Computed values

Compound & Symmetry & Method & Result \\
\hline
tetragonal MgO$_{6}$Ru$_{2}$ & P4$_{2}$/mnm, no. 136 & r²SCAN & K/G 2.36; longitudinal speed of sound 7.54 km/s; v$_{t}$ 3.92 km/s; mean sound velocity v$_{m}$ 4.39 km/s; Debye characteristic temperature 595 K; κ$_{min}$ 1.8 W/(m·K) \\
tetragonal Mo$_{4}$O$_{12}$Pa & I4/mmm, no. 139 & r2SCAN+U & μ_Pa 0.16 μ_B; μ_Mo 0.75 μ_B \\
monoclinic Be$_{2}$InO$_{6}$P & C2/c, no. 15 & r2SCAN shifted to the HSE06 gap & direct absorption edge (α = 1 μm⁻¹) 5.77 eV; theoretical optical absorption onset relative to E$_{g}$ 0.60 eV; direct absorption edge (α = 10 μm⁻¹) 6.47 eV; direct optical absorption coefficient α at λ = 589 nm 0.00 per μm; η$_{max}$ of an ideal 0.5 μm thick solar cell (direct transitions only) 0.0 % \\
triclinic O$_{7}$Se$_{2}$U & P-1, no. 2 & r2SCAN+rVV10 & hole mass along an axis tilted 2° from [1−10] 1.4 m0; hole mass along an axis tilted 21° from [110] 2.9 m0; m$_{h}$* (7° from c*) 4.5 m0 \\
CaCuScS3 & Pnma & r²SCAN & E above hull 54 meV atom⁻¹; E$_{coh}$ 4.91 eV/atom; ρ 3.52 g/cm³ \\
monoclinic Au$_{2}$Cu$_{2}$Mg & C2/m, no. 12 & r²SCAN & ħω_p 8.02 eV; rms electron group velocity at E$_{F}$ 11.6 ×10⁵ m/s; figure of merit ρ$_{0λ}$ 8.97 ×10⁻¹⁶ Ω m²; plasma frequency along the direction where it is lowest 7.79 eV; maximum Drude plasma frequency 8.38 eV; figure of merit ρλ along the optimal transport axis 8.19 ×10⁻¹⁶ Ω m² \\
tetragonal Hf$_{3}$RuZn$_{2}$ & P4/mmm, no. 123 & r²SCAN & G 71.0 GPa; Young's modulus 184 GPa; Poisson's coefficient ν 0.29; ρ 12.2 g/cm³; K 147 GPa; universal anisotropic index 0.47 \\
K2Cu2HgBr6 & C2/m & r2SCAN+rVV10 & hole effective mass along [010] 0.71 m0; hole mass along an axis tilted 14° from [10−1] 2.1 m0; hole mass along an axis tilted 22° from [101] 9.2 m0 \\
monoclinic Ba$_{6}$CuPd$_{2}$ & C2/m, no. 12 & r2SCAN+rVV10 & ħω_p 2.40 eV; rms electron group velocity at E$_{F}$ 3.62 ×10⁵ m/s; figure of merit ρ$_{0λ}$ 32.5 ×10⁻¹⁶ Ω m²; plasma frequency along the direction where it is lowest 2.34 eV; maximum Drude plasma frequency 2.45 eV; figure of merit ρλ along the optimal transport axis 31.6 ×10⁻¹⁶ Ω m² \\
tetragonal Ga$_{3}$Ru$_{4}$Sn & P4/mmm, no. 123 & r²SCAN & optical absorption per unit volume of a small spherical particle in water between 400 and 700 nm 15 μm²/μm³; optical absorption per unit volume of a small spherical particle in water between 700 and 1350 nm 13 μm²/μm³ \\
monoclinic Cl$_{6}$K$_{2}$Pa & C2/m, no. 12 & r2SCAN+rVV10 & spontaneous magnetization 0.043 T \\
orthorhombic YZn & Pnma, no. 62 & r²SCAN & ħω_p 2.92 eV; rms electron group velocity at E$_{F}$ 3.44 ×10⁵ m/s; figure of merit ρ$_{0λ}$ 20.9 ×10⁻¹⁶ Ω m²; plasma frequency along the direction where it is lowest 2.35 eV; maximum Drude plasma frequency 3.51 eV; figure of merit ρλ along the optimal transport axis 15.1 ×10⁻¹⁶ Ω m² \\
Na3AgO2 & Ibam & r²SCAN & band-gap shift per unit pressure 20.0 meV/GPa; theoretical slope of E$_{g}$ versus the natural logarithm of volume -1.17 eV; theoretical hydrostatic deformation potential of the lowest direct gap (dE/d ln V) -1.12 eV; K 58.3 GPa \\
monoclinic BiGaTe$_{3}$ & P2$_{1}$/m, no. 11 & r2SCAN+rVV10 & DOS effective mass m$_{d}$* of the conduction band 0.45 m0; N$_{c}$ at room temperature 7.5e+18 cm⁻³; energy separation to the next conduction band 0.38 eV; effective mass of holes 0.65 m0; hole DOS effective mass 1.8 m0; VB effective density of states at room temperature 6e+19 cm⁻³ \\
orthorhombic BiCoO$_{3}$ & Pnma, no. 62 & r2SCAN+U & band-gap shift per unit pressure 2.2 meV/GPa; theoretical slope of E$_{g}$ versus the natural logarithm of volume -0.37 eV; theoretical hydrostatic deformation potential of the lowest direct gap (dE/d ln V) -0.10 eV; d ln μ/d ln V of the magnetic moment μ 0.25; K 165 GPa \\
Zr2Mn3Ru & P63/mmc & r²SCAN & ⟨V$_{Bader}$⟩(Zr) 15.2 Å³; ⟨V$_{Bader}$⟩(Mn) 15.1 Å³; ⟨V$_{Bader}$⟩(Ru) 21.9 Å³ \\
monoclinic SnTa$_{4}$ & C2/m, no. 12 & r²SCAN & minimum Ta–Ta interatomic distance 2.76 Å; minimum tantalum–tin bond distance d$_{min}$ 2.92 Å \\
rhombohedral Ag$_{2}$Cl$_{6}$LaNa & R-3, no. 148 & r2SCAN+rVV10 & DOS effective mass m$_{d}$* of the conduction band 2.5 m0; N$_{c}$ at room temperature 1e+20 cm⁻³; energy separation to the next conduction band 0.02 eV; effective mass of holes 12 m0; hole DOS effective mass 25 m0; VB effective density of states at room temperature 3.2e+21 cm⁻³ \\
orthorhombic LaMg$_{2}$Pd & Cmcm, no. 63 & r²SCAN & hyperbolic window width 0.00 eV; interband ε$_{2}$ averaged over 800–2500 nm 36 \\
orthorhombic CdO$_{6}$PtRh$_{2}$ & Cmmm, no. 65 & r²SCAN & minimum platinum–oxygen bond distance d$_{min}$ 1.96 Å; minimum rhodium–oxygen bond distance d$_{min}$ 1.99 Å; minimum cadmium–oxygen bond distance d$_{min}$ 2.31 Å \\
cubic SnTe$_{8}$V$_{4}$ & F-43m, no. 216 & r2SCAN+rVV10 & minimum vanadium–tellurium bond distance d$_{min}$ 2.69 Å; minimum tin–tellurium bond distance d$_{min}$ 2.77 Å \\
triclinic CoCr$_{2}$O$_{8}$Rb & P-1, no. 2 & r2SCAN+U shifted to the HSE06 gap & refractive index at 589 nm at 34° to the c axis 2.22; refractive index at 589 nm in a direction 8° from the a axis 2.28; refractive index at 589 nm for light polarized at 34° to b 2.33 \\
BaLaMnSe4 & Cmcm & r2SCAN+rVV10 & 5p orbital population per Ba atom (occupied states) 6.0; occupied Ba 5p band center relative to the Fermi level -12.74 eV; 5d orbital population per La atom (occupied states) 1.7; 4f orbital population per La atom (occupied states) 0.2; occupied La 4f band center relative to the Fermi level -1.65 eV; 3d orbital population per Mn atom (occupied states) 5.3 \\
rhombohedral ordered TlMg$_{0.5}$Cd$_{0.5}$Br$_{3}$ & R-3, no. 148 & r2SCAN+rVV10 & minimum magnesium–bromine bond distance d$_{min}$ 2.65 Å; minimum cadmium–bromine bond distance d$_{min}$ 2.75 Å; minimum thallium–bromine bond distance d$_{min}$ 3.28 Å \\